Simulation summary

formula	space group	expt.	theory	remark	result
K2NaN9	C2/m, monoclinic	-	DFT (PBEsol)	-	K–neighbour distance averaged over the 6 closest atoms 2.816 Å; Na–neighbour distance averaged over the 6 closest atoms 2.545 Å
ZrNbMoP3	R3, rhombohedral	-	PET-MAD-S 1.6 (machine-learned potential)	-	enthalpy of formation -1.1 eV atom⁻¹
Sn3SeTeS	C2, monoclinic	-	DFT (r2SCAN)	doubtful: the cells may differ in a second way, such as a distortion that only some of them made, so their differences needn't come from the stated change	highest phonon frequency at q = 0 for the cell used in the calculation 189.4 cm^-1
B8 barium oxide	-	BaO (halite, Fm-3m): density = 6.09 g/cm³ (calculated from molar volume)	DFT (r2SCAN)	-	lattice parameter along the a axis 3.786 Å; unit-cell parameter c 6.615 Å; volumetric mass density 6.202 g/cm^3; average nearest-neighbor distance 2.741 Å; Ba–neighbour distance averaged over the 6 closest atoms 2.741 Å